At the r²SCAN+rVV10 shifted to the HSE06 gap level, CsPdCl3 (space group Ibam) shows a RI at 589 nm (along a) of 2.06, a refractive index along the b axis at 589 nm of 1.99 and a refractive index at 589 nm for light polarized along c of 1.66.
According to r²SCAN+U shifted to the HSE06 gap, HoCoO3 (space group No. 62) has a RI at 589 nm (along a) of 2.50, a refractive index along the b axis at 589 nm of 2.44 and a refractive index at 589 nm for light polarized along c of 2.44.
At the r²SCAN+rVV10 shifted to the HSE06 gap level, CuMnInSe3 (space group No. 8) shows a principal refractive index at 589 nm approximately along b* of 3.10, a 589 nm refractive index along an indicatrix axis inclined at 24° to a of 3.15 and a 589 nm refractive index for polarization 50° off the c-axis of 3.18.
At the r²SCAN shifted to the HSE06 gap level, BaPrNpO6 (space group No. 163) shows a refractive index at 589 nm (E ⊥ c) of 2.08 and a refractive index at 589 nm for light polarized along c of 1.93.
According to r²SCAN+rVV10 shifted to the HSE06 gap, KCdP (space group No. 129) has a refractive index at 589 nm (E ⊥ c) of 3.23 and a refractive index at 589 nm for light polarized along c of 3.14.
At the r²SCAN+U shifted to the HSE06 gap level, ZnMnP2O7 (space group No. 2) shows a 589 nm refractive index for polarization 37° off the c-axis of 1.70, a 589 nm refractive index along an indicatrix axis inclined at 51° to a of 1.72 and a n (λ = 589 nm, E at 44° to b) of 1.72.
At the r²SCAN+rVV10 shifted to the HSE06 gap level, Hg3SbAsS3 (space group P21/c) shows a 589 nm refractive index along an indicatrix axis inclined at 12° to a of 3.51, a refractive index along the b axis at 589 nm of 3.62 and a 589 nm refractive index for polarization 47° off the c-axis of 3.63.
At the r²SCAN+rVV10 shifted to the HSE06 gap level, HgZnTe2 (space group No. 31) shows a RI at 589 nm (along a) of 3.31, a refractive index along the b axis at 589 nm of 3.43 and a refractive index at 589 nm for light polarized along c of 3.32.
At the r²SCAN+rVV10 shifted to the HSE06 gap level, C10H12MnN2O8S2 (space group No. 14) shows a 589 nm refractive index for polarization 12° off the c-axis of 1.56, a refractive index along the b axis at 589 nm of 1.78 and a 589 nm refractive index along an indicatrix axis inclined at 17° to a of 1.81.
At the r²SCAN+rVV10 shifted to the HSE06 gap level, C2H9NO6P2 (space group No. 2) shows a 589 nm refractive index for polarization 39° off the c-axis of 1.59, a 589 nm refractive index along an indicatrix axis inclined at 27° to a of 1.61 and a n (λ = 589 nm, E at 46° to b) of 1.63.
According to r²SCAN shifted to the HSE06 gap, Na3TeO3F3 (space group No. 146) has a refractive index at 589 nm (E ⊥ c) of 1.59 and a refractive index at 589 nm for light polarized along c of 1.56.
At the r²SCAN shifted to the HSE06 gap level, K2Cm2Ti3O10 (space group No. 139) shows a refractive index at 589 nm (E ⊥ c) of 2.18 and a refractive index at 589 nm for light polarized along c of 2.22.
At the r²SCAN+rVV10 shifted to the HSE06 gap level, CuInF6 (space group No. 12) shows a refractive index along the b axis at 589 nm of 1.65, a 589 nm refractive index along an indicatrix axis inclined at 38° to a of 1.72 and a 589 nm refractive index for polarization 51° off the c-axis of 1.77.
According to r²SCAN shifted to the HSE06 gap, CsInF4·2H2O (space group No. 15) has a refractive index along the b axis at 589 nm of 1.46, a refractive index at 589 nm for light polarized nearly perpendicular to the ab plane of 1.46 and a 589 nm refractive index along an indicatrix axis inclined at 8° to a of 1.48.
At the r²SCAN+rVV10 shifted to the HSE06 gap level, C10H2I2O2S2 (space group No. 14) shows a 589 nm refractive index along an indicatrix axis inclined at 3° to a of 2.03, a refractive index at 589 nm for light polarized nearly perpendicular to the ab plane of 2.62 and a refractive index along the b axis at 589 nm of 2.72.
According to r²SCAN+U shifted to the HSE06 gap, MgCrO(PO4) (space group No. 15) has a refractive index along a* (λ = 589 nm) of 1.71, a refractive index along the b axis at 589 nm of 1.75 and a refractive index at 589 nm for light polarized along c of 1.86.
At the r²SCAN+rVV10 shifted to the HSE06 gap level, Cs3Pb2I3Br4 (space group No. 71) shows a RI at 589 nm (along a) of 2.17, a refractive index along the b axis at 589 nm of 2.44 and a refractive index at 589 nm for light polarized along c of 2.12.
At the r²SCAN shifted to the HSE06 gap level, Ba2SrZn3F12 (space group R-3m) shows a refractive index at 589 nm (E ⊥ c) of 1.51 and a refractive index at 589 nm for light polarized along c of 1.53.
According to r²SCAN shifted to the HSE06 gap, YZnAsS (space group No. 166) has a refractive index at 589 nm (E ⊥ c) of 3.76 and a refractive index at 589 nm for light polarized along c of 3.43.
At the r²SCAN shifted to the HSE06 gap level, AmSi2O2N2 (space group No. 1) shows a refractive index n along b* at 589 nm of 2.10, a RI at 589 nm (along a) of 2.34 and a n(589 nm, E ⊥ ab) of 2.97.
At the r²SCAN shifted to the HSE06 gap level, PrZr3F15 (space group No. 160) shows a refractive index at 589 nm (E ⊥ c) of 1.54 and a refractive index at 589 nm for light polarized along c of 1.55.
At the r²SCAN+rVV10 shifted to the HSE06 gap level, C18H15ClN2O2S (space group No. 2) shows a n (λ = 589 nm, E at 17° to b) of 1.64, a 589 nm refractive index along an indicatrix axis inclined at 24° to a of 1.91 and a 589 nm refractive index for polarization 12° off the c-axis of 2.04.
According to r²SCAN+rVV10 shifted to the HSE06 gap, BPSe4 (space group No. 16) has a RI at 589 nm (along a) of 2.85, a refractive index along the b axis at 589 nm of 2.83 and a refractive index at 589 nm for light polarized along c of 2.72.
According to r²SCAN shifted to the HSE06 gap, BaMg(SO4)2 (space group No. 148) has a refractive index at 589 nm (E ⊥ c) of 1.66 and a refractive index at 589 nm for light polarized along c of 1.64.